First-principles data

1. K5LiAs2 in R-3m: PBEsol formation energy -0.36 eV atom⁻¹
2. Au$_{2}$In$_{3}$ in P6$_{3}$/mmc: mBEEF formation energy -0.36 eV atom⁻¹
3. MgTbNi in Cmcm: PBEsol formation energy -0.30 eV atom⁻¹
4. Ta$_{8}$NiPt$_{3}$ in P422: vdW-DF-cx formation energy -0.37 eV atom⁻¹